orthorhombic Ba₄Zn₂AgAl [Pmm2] / PBEsol (remark: doubtful: the cell and its end members may not have kept one structure) / energy relative to the composition-weighted average of Ba₄Zn₃Al and Ba₄Ag₃Al in their Pmm2 forms: 3.852 meV atom⁻¹
orthorhombic Ba₄ZnAg₂Al [Pmm2] / PBEsol (remark: doubtful: the cell and its end members may not have kept one structure) / energy relative to the composition-weighted average of Ba₄Zn₃Al and Ba₄Ag₃Al in their Pmm2 forms: 7.638 meV atom⁻¹